DFT results

pristine Ni(111), ordered monolayer of the phosphonic acid C6H7O3P (R-PO(OH)2 → RPO3* + H2, R = phenyl), 3.85 molecules/nm², 2 per cell by optB88-vdW on rev-vdW-DF2 geometries (remark: not checked against measurements; uncertain by about 0.2 μB) -> change in spin moment of the ferromagnetic slab upon adsorption 0.5 μB per molecule
pristine Co(0001), ordered monolayer of the carboxylic acid C12H25NO2 (R-COOH → RCOO* + ½ H2, R = 11-aminoundecyl), 4.76 molecules/nm², 1 per cell by BEEF-vdW on rev-vdW-DF2 geometries (remark: not checked against measurements; uncertain by about 0.2 μB) -> change in spin moment of the ferromagnetic slab upon adsorption 0.0 μB per molecule